Simulation summary

According to HSE, V2O4(SeO3) (P212121) has a computed minimum direct energy gap of 4.27 eV and a computed band gap including spin-orbit coupling of 4.25 eV.
According to r²SCAN, magnesium fluorozirconate (R-3) has a V/N of 15 Å³ per atom.
At the r²SCAN level, the Ti-Rh-Ga compound Ti6RhGa (Pm-3) shows a max. atomic moment of 0.44 μ_B, a saturation magnetization of 0.33 T, a magnitude of the spin polarization at the Fermi level of 22 % and an energy gain of the FM state over the most stable alternative spin configuration of 7 meV per magnetic atom.
According to GGA-PBEsol, AgAsSe2 (P-1) has an area-averaged γ of the equilibrium crystal shape (ECS) of 0.18 J m-2, a surface area fraction of the dominant form on the equilibrium crystal shape of 33 %, a degree of flatness of the equilibrium particle shape of 1.57, a Wulff shape elongation of 1.32, an ECS sphericity of 0.83 and a formation energy ΔE_f for a 5 nm crystallite of -0.021 eV per atom.
At the r²SCAN level, a (01-15) slab of barium indium protactinium oxide Ba2InPaO6 (R-3) shows a surface energy σ of 1.2 J m-2.
According to r2SCAN+U, GaMoO3 (R-3) has a shear modulus of 81 GPa and an E of 217 GPa.
According to HSE, Cs3Zn3As2P (Cmcm) has a computed minimum direct energy gap of 1.20 eV and a computed band gap including spin-orbit coupling of 1.06 eV.
At the r²SCAN level, a (10-13) slab of hafnium titanium nitride HfTi3N4 (P63/mmc) shows a surface energy σ of 2.2 J m-2.